First-principles data

Calculations on a shorted capacitor of tetragonal (P4mm) PbZr0.5Ti0.5O3 (001) between TiN(001) electrodes (17 cation planes thick, ending in PbO, ordered alloy, rock-salt TiN strained to fit the film, abrupt single-domain model) with r²SCAN+rVV10 (remark: the same calculation in HSE06 missed its lab check; the electrode is strained by up to 5.5%; sensitive to spin; a band edge is near the Fermi level in r2SCAN+rVV10, so carriers may spill into the film; electrons in the film probably pin an interface's barrier) yield an electron barrier height for polarization directed away from the interface of 0.04 eV, an electron Schottky barrier height with polarization pointing toward the interface of 0.65 eV, a p-type Schottky barrier with polarisation pointing away from the interface of 2.76 eV and a Φ_p (P pointing toward the interface) of 2.15 eV.

With PBEsol on r²SCAN+rVV10 geometries, we obtain for a shorted FeCAP made of (111)-oriented Pca21 Hf₀.₅Zr₀.₅O₂ and Ru(0001) electrodes (N = 6 cation planes, ordered solid solution, hcp Ru coherently strained to the film, abrupt single-domain slab, P measured from cubic Fm-3m fluorite, one monolayer of Ta in place of the top electrode's first plane, polarized away from the top interface) (remark: the same calculation in HSE06 missed its lab check; an electrode reconstructed) an electron barrier height for polarization directed away from the interface of 1.05 eV, an electron Schottky barrier height with polarization pointing toward the interface of 1.75 eV, a p-type Schottky barrier with polarisation pointing away from the interface of 2.96 eV and a Φ_p (P pointing toward the interface) of 2.27 eV.

Calculations on a short-circuited TiN(111)/ZrO₂(001)/TiN(111) capacitor with a polar Pca2_1 film and Ti-terminated electrodes (8 cation planes thick, rock-salt TiN strained to fit the film, abrupt single-domain model, polarization counted from cubic fluorite, with 1/2 O added for each outermost cation at its top interface, polarized toward the top interface) with HSE06 band edges on the r²SCAN+rVV10 line-up (remark: this method missed its lab check) yield an electron barrier height for polarization directed away from the interface of 1.31 eV, an electron Schottky barrier height with polarization pointing toward the interface of 0.78 eV, a p-type Schottky barrier with polarisation pointing away from the interface of 4.24 eV and a Φ_p (P pointing toward the interface) of 4.77 eV.

Calculations on a wurtzite AlN(0001) capacitor with short-circuited Pt(111) electrodes (8 cation planes thick, fcc Pt strained to fit the film, single domain, with 1/3 F added for each outermost cation at its top interface, polarized away from the top interface) with r²SCAN+rVV10 (remark: the same calculation in HSE06 missed its lab check; an interface reacted) yield an electron barrier height for polarization directed away from the interface of 3.05 eV, an electron Schottky barrier height with polarization pointing toward the interface of 3.53 eV, a p-type Schottky barrier with polarisation pointing away from the interface of 1.89 eV and a Φ_p (P pointing toward the interface) of 1.41 eV.

Calculations on a shorted FeCAP made of (001)-oriented Pca21 Hf₀.₅Zr₀.₅O₂ and Mo(110) electrodes (8-cation-layer film, cation-ordered, strained bcc Mo electrodes matching the film, abrupt single domain, cubic fluorite taken as zero polarization, Ru in place of Mo in the top electrode's first plane, the top interface at the tail of P) with LDA on r²SCAN+rVV10 geometries (remark: the same calculation in HSE06 missed its lab check) yield an electron barrier height for polarization directed away from the interface of 1.57 eV, an electron Schottky barrier height with polarization pointing toward the interface of 1.20 eV, a p-type Schottky barrier with polarisation pointing away from the interface of 2.40 eV and a Φ_p (P pointing toward the interface) of 2.77 eV.

Calculations on a zero-bias (short-circuit) FE-Hf₀.₅Zr₀.₅O₂(001) (Pca2_1) capacitor with two LaO-terminated LaNiO₃(001) contacts (8 cation planes thick, ordered alloy, cubic perovskite LaNiO3 strained to fit the film, abrupt single-domain model, polarization counted from cubic fluorite) with RPBE on r²SCAN+rVV10 geometries (remark: the same calculation in HSE06 missed its lab check; the electrode is strained by up to 6.2%; an electrode reconstructed) yield an electron barrier height for polarization directed away from the interface of 2.74 eV, an electron Schottky barrier height with polarization pointing toward the interface of 2.40 eV, a p-type Schottky barrier with polarisation pointing away from the interface of 1.38 eV and a Φ_p (P pointing toward the interface) of 1.72 eV.

Calculations on a short-circuited TiN(111)/Hf₀.₅Zr₀.₅O₂(001)/TiN(111) capacitor with a polar Pca2_1 film and N-terminated electrodes (ordered-alloy film of 8 cation layers, rocksalt TiN strained to the film lattice, monodomain with sharp interfaces, P relative to cubic fluorite, 1/2 O added per outermost cation at the top interface, P directed away from the top electrode) with PBEsol on r²SCAN+rVV10 geometries (remark: the same calculation in HSE06 missed its lab check; an electrode reconstructed) yield an electron barrier height for polarization directed away from the interface of 2.81 eV, an electron Schottky barrier height with polarization pointing toward the interface of 3.99 eV, a p-type Schottky barrier with polarisation pointing away from the interface of 1.27 eV and a Φ_p (P pointing toward the interface) of 0.09 eV.

With PBEsol with a finer k-mesh on r²SCAN+rVV10 geometries, we obtain for a short-circuited IrO₂(100)/Hf₀.₅Zr₀.₅O₂(001)/IrO₂(100) capacitor with a polar Pca2_1 film and O-terminated electrodes (8 cation planes thick, ordered alloy, rutile IrO2 strained to fit the film, abrupt single-domain model, polarization counted from cubic fluorite, with 1/2 O removed for each outermost cation at its top interface, polarized away from the top interface) (remark: the same calculation in HSE06 missed its lab check) an electron barrier height for polarization directed away from the interface of 2.01 eV, an electron Schottky barrier height with polarization pointing toward the interface of 1.09 eV, a p-type Schottky barrier with polarisation pointing away from the interface of 2.01 eV and a Φ_p (P pointing toward the interface) of 2.93 eV.